First-principles data

At the r2SCAN level, monoclinic zirconium cobalt germanide Zr₂CoGe₂ in C2/m shows a formation energy from the elements of -0.75 eV/atom.